Formula & Case & Theory & Remark & Free energy change of the reaction at 25 °C with every gaseous species at 1 bar [eV] & Free energy change of the reaction at 400 °C with every gaseous species at 1 bar [eV] & Free energy change of the reaction at 900 °C with every gaseous species at 1 bar [eV] \\
\hline
amorphous SiBCN containing 8 atomic percent hydrogen (modeled as Si28B24N54C8H10) & reaction B-C + CH3OH → B-OCH3 + H-C of one molecule with one B-C bond, at one representative 1.55 Å B–C bond, attacked B coordinated by 2 N and 1 C, leaving C by 2 B and 2 Si at 99°, 111° and 118° to that bond & r2SCAN+rVV10 & this method missed its lab check on reaction energies; the glass is a bond-switching model; this glass's gap and easiest reactions may be those of defects & 0.58 & 1.30 & 2.22 \\
GeS2 glass & reaction Ge-S + HBr → Ge-Br + H-S of one molecule with one Ge-S bond, attack on Ge bonded to 4 S, cleaving one typical 2.22 Å bond to S that bridges 2 Ge at 106° & r2SCAN+rVV10 & this method missed its lab check on reaction energies; a learned potential made the glass & 0.59 & 1.14 & 1.84 \\
La2Si2O7 glass & reaction Si-O + HBr → Si-Br + H-O of one molecule with one Si-O bond, single reaction site picked for a low TS: breaking bond 1.66 Å, first shell of attacked Si 4 O, first shell of leaving O 2 Si, angle at leaving atom 123° & r2SCAN+rVV10 & this method missed its lab check on reaction energies; a learned potential made the glass; other bonds change too; the search is unsure in glasses with a metal & 0.93 & 1.54 & 2.33 \\
Si-rich hydrogenated amorphous silicon nitride (a-SiN:H, 13 at.% H, Si52N56H16 supercell) & reaction Si-N + HCl → Si-Cl + H-N of one molecule with one Si-N bond, at one 1.73 Å bond picked as typical, with the attacked Si bonded to 1 H, 2 N and 1 Si, and the leaving N to 3 Si at angles of 108° and 127° to the bond & r2SCAN+rVV10 & this method missed its lab check on reaction energies; the glass is a bond-switching model; the attacked bond doesn't fully break & 1.52 & 2.12 & 2.89 \\